DFT results

| formula | space group | theory | result |
|---|---|---|---|
| trigonal AgBiTeO₆ | P3̄1c, #163 | DFT (r2SCAN) | cell volume per atom 14.2 A^3/atom |
| orthorhombic Mg₃Ag₄Al₄ | Immm, #71 | DFT (r2SCAN) | interband ε2 at 3 eV 11; interband ε2 at 5 eV 2.3 |
| triclinic Co₂Ru₂Ir₅ | P1̄, #2 | DFT (r2SCAN) | NN Co–Ir separation 2.63 angstrom; nearest-neighbour Ru–Ru distance 2.63 angstrom; NN Ru–Ir separation 2.65 angstrom |
| monoclinic Ba₁₀SrCa₆ | C2/m, #12 | DFT (r2SCAN) | formation energy from the elements 0.04 eV per atom |